We ran DFT-PBEsol on a neutral N monovacancy in Mn4ScN5 [Immm] and found that its M_tot(with vacancy) − M_tot(pristine) is 0.64 Bohr magnetons.

We ran r2SCAN+U on LiSm2FeO6 [P21/c] (remark: 4f levels left out) and found that its theoretical lowest direct bandgap is 1.85 eV.